Calculated properties

Within r²SCAN+rVV10, polar orthorhombic (Pca21) Hf0.5Zr0.5O2 with Ho on 18.8% of the cation sites and compensating vacancies on 4.69% of the O sites (stress-free, one quasi-random Hf13Zr13Ho6O61 cell) (remark: the polar phase is strongly distorted; a more distorted form of the stress-free polar phase is lower) is found to have an effective coordination number of Ho of 6.7, a mean bond length of Ho of 2.282 Å, an effective coordination number of Hf of 6.5, a mean bond length of Hf of 2.123 Å, an effective coordination number of Zr of 6.4 and a mean bond length of Zr of 2.137 Å.